Computed values

compound & space group & theory & shear modulus [GPa] & Young's modulus [GPa] \\
\hline
Ba2ZnGe2O7 & P-421m & r2SCAN+rVV10 & 36 & 95 \\
Sc$_4$S & R$\bar{3}$m & r2SCAN+rVV10 & 37 & 93 \\